At the DFT-r2SCAN level, Ca2GaAl (#123) shows an Im ε_inter at ħω = 3 eV of 9.3 and an Im ε_inter at ħω = 5 eV of 4.0.

According to DFT-r2SCAN, La5Ru2Ag (#140) has an Im ε_inter at ħω = 3 eV of 14 and an Im ε_inter at ħω = 5 eV of 5.2.

According to DFT-r2SCAN, MnNi6As (#123) has an Im ε_inter at ħω = 0.5 eV of 46, an Im ε_inter at ħω = 0.75 eV of 47, an Im ε_inter at ħω = 1 eV of 49, an Im ε_inter at ħω = 1.25 eV of 44, an Im ε_inter at ħω = 1.5 eV of 36 and an Im ε_inter at ħω = 2 eV of 29.

At the DFT-r2SCAN level, Nb6MoZn (#139) shows an Im ε_inter at ħω = 3 eV of 17 and an Im ε_inter at ħω = 5 eV of 14.

According to DFT-r2SCAN, YAu2In2 (#59) has an Im ε_inter at ħω = 0.5 eV of 47, an Im ε_inter at ħω = 0.75 eV of 36, an Im ε_inter at ħω = 1 eV of 32, an Im ε_inter at ħω = 1.25 eV of 35, an Im ε_inter at ħω = 1.5 eV of 31 and an Im ε_inter at ħω = 2 eV of 29.

At the DFT-r2SCAN level, Sc4SnN2S (#187) shows an Im ε_inter at ħω = 3 eV of 8.8 and an Im ε_inter at ħω = 5 eV of 8.2.

According to DFT-r2SCAN, MoPt4Cu (#12) has an Im ε_inter at ħω = 0.5 eV of 112, an Im ε_inter at ħω = 0.75 eV of 79, an Im ε_inter at ħω = 1 eV of 59, an Im ε_inter at ħω = 1.25 eV of 53, an Im ε_inter at ħω = 1.5 eV of 45 and an Im ε_inter at ħω = 2 eV of 37.

At the DFT-r2SCAN level, Pd2Ag6Au (P42/mnm) shows an Im ε_inter at ħω = 0.5 eV of 25, an Im ε_inter at ħω = 0.75 eV of 7.8, an Im ε_inter at ħω = 1 eV of 4.7, an Im ε_inter at ħω = 1.25 eV of 4.2, an Im ε_inter at ħω = 1.5 eV of 6.6 and an Im ε_inter at ħω = 2 eV of 9.5.

According to DFT-r2SCAN, PdAu8Al6 (R-3) has an Im ε_inter at ħω = 0.5 eV of 80, an Im ε_inter at ħω = 0.75 eV of 61, an Im ε_inter at ħω = 1 eV of 47, an Im ε_inter at ħω = 1.25 eV of 37, an Im ε_inter at ħω = 1.5 eV of 31 and an Im ε_inter at ħω = 2 eV of 26.

According to DFT-r2SCAN, ScTi2Zn6 (#191) has an Im ε_inter at ħω = 0.5 eV of 35, an Im ε_inter at ħω = 0.75 eV of 27, an Im ε_inter at ħω = 1 eV of 31, an Im ε_inter at ħω = 1.25 eV of 34, an Im ε_inter at ħω = 1.5 eV of 23 and an Im ε_inter at ħω = 2 eV of 17.

At the DFT-r2SCAN level, YAgGa (#12) shows an Im ε_inter at ħω = 3 eV of 8.7 and an Im ε_inter at ħω = 5 eV of 8.4.

At the DFT-r2SCAN level, Ag12GaAl3 (#123) shows an Im ε_inter at ħω = 3 eV of 5.5 and an Im ε_inter at ħω = 5 eV of 4.2.

According to DFT-r2SCAN, NiCu4Zn4 (#139) has an Im ε_inter at ħω = 0.5 eV of 38, an Im ε_inter at ħω = 0.75 eV of 13, an Im ε_inter at ħω = 1 eV of 6.0, an Im ε_inter at ħω = 1.25 eV of 7.1, an Im ε_inter at ħω = 1.5 eV of 11 and an Im ε_inter at ħω = 2 eV of 12.

According to DFT-r2SCAN, Ba2Al4Ge3Si (#115) has an Im ε_inter at ħω = 3 eV of 20 and an Im ε_inter at ħω = 5 eV of 6.2.

At the r2SCAN+rVV10 level, SrPd3Bi3 (#176) shows an Im ε_inter at ħω = 0.5 eV of 74, an Im ε_inter at ħω = 0.75 eV of 51, an Im ε_inter at ħω = 1 eV of 32, an Im ε_inter at ħω = 1.25 eV of 24, an Im ε_inter at ħω = 1.5 eV of 19 and an Im ε_inter at ħω = 2 eV of 17.

According to DFT-r2SCAN, Ca2AgAu3Sn4 (#115) has an Im ε_inter at ħω = 0.5 eV of 68, an Im ε_inter at ħω = 0.75 eV of 30, an Im ε_inter at ħω = 1 eV of 20, an Im ε_inter at ħω = 1.25 eV of 29, an Im ε_inter at ħω = 1.5 eV of 12 and an Im ε_inter at ħω = 2 eV of 9.9.

At the DFT-r2SCAN level, Sc2SbO (#59) shows an Im ε_inter at ħω = 3 eV of 11 and an Im ε_inter at ħω = 5 eV of 7.7.

At the DFT-r2SCAN level, La3MgPd8 (#160) shows an Im ε_inter at ħω = 0.5 eV of 68, an Im ε_inter at ħω = 0.75 eV of 52, an Im ε_inter at ħω = 1 eV of 39, an Im ε_inter at ħω = 1.25 eV of 28, an Im ε_inter at ħω = 1.5 eV of 28 and an Im ε_inter at ħω = 2 eV of 17.

According to DFT-r2SCAN, filled skutterudite NdPt4Ge12 has an Im ε_inter at ħω = 3 eV of 21 and an Im ε_inter at ħω = 5 eV of 9.0.

According to DFT-r2SCAN, TiAs (P63/mmc) has an Im ε_inter at ħω = 0.5 eV of 48, an Im ε_inter at ħω = 0.75 eV of 40, an Im ε_inter at ħω = 1 eV of 34, an Im ε_inter at ħω = 1.25 eV of 33, an Im ε_inter at ħω = 1.5 eV of 22 and an Im ε_inter at ħω = 2 eV of 16.

According to DFT-r2SCAN, VAl2 (I41/amd) has an Im ε_inter at ħω = 0.5 eV of 103, an Im ε_inter at ħω = 0.75 eV of 57, an Im ε_inter at ħω = 1 eV of 42, an Im ε_inter at ħω = 1.25 eV of 27, an Im ε_inter at ħω = 1.5 eV of 21 and an Im ε_inter at ħω = 2 eV of 17.

At the DFT-r2SCAN level, SrCaAu6 (#200) shows an Im ε_inter at ħω = 3 eV of 13 and an Im ε_inter at ħω = 5 eV of 4.8.

According to DFT-r2SCAN, W2Co3Si (#194) has an Im ε_inter at ħω = 0.5 eV of 89, an Im ε_inter at ħω = 0.75 eV of 54, an Im ε_inter at ħω = 1 eV of 49, an Im ε_inter at ħω = 1.25 eV of 45, an Im ε_inter at ħω = 1.5 eV of 33 and an Im ε_inter at ħω = 2 eV of 26.

According to DFT-r2SCAN, BaSr2CaPd (#123) has an Im ε_inter at ħω = 3 eV of 4.1 and an Im ε_inter at ħω = 5 eV of 1.8.